Calculated properties

## a-SiO2 terminated by OH at an areal density of 4.1 nm⁻², band of the bend of OH bonded to Si (the highest in wavenumber of 3 such; one mode per cell) at the reacting site before the step O-H* + (O)2Hf(NEtMe)2* → (O)3Hf(NEtMe)* + HNEtMe (earlier: Hf(NEtMe)4 binds at O-H and loses NEtMe as HNEtMe, then the grafted group loses NEtMe as HNEtMe to another O-H), lateral cell size 1.5 nm²
rev-vdW-DF2 results
remark: not checked against measurements; one small patch, and a learned potential made the glass
infrared intensity (per cell, field normal to the surface): 25 km/mol